## iron zirconium tantalum oxide (FeZrTaO₆) (P4₂nm)
spin-polarised G0W0 from r2SCAN results
energy separation from the CBM up to the lowest empty d state in one-shot GW on r2SCAN: 0.00 eV